Simulation summary

Within B2GP-PLYP-D3(BJ)//ωB97X-D3(BJ), the EI fragmentation WO2(OH) + e⁻ → [OH]⁺ + WO2 + 2e⁻ (gas phase) (remark: not checked against measurements) is found to have a thermochemical threshold energy at 0 K of 18.26 eV.